rVV10 run on (101) Y3Ni2Zn surface in P4/mmm, 12.9 Å thick layer finished: density of states within about 0.2 eV of the Fermi energy = 0.758 states/eV per atom
DFT-HSE06 run on (100) MnGaB surface in Cmmm, 8.4 Å thick layer finished: density of states within about 0.2 eV of the Fermi energy = 0.305 states/eV per atom, spin polarization around the Fermi energy = -22.76 %, largest on-site spin moment = 3.373 μB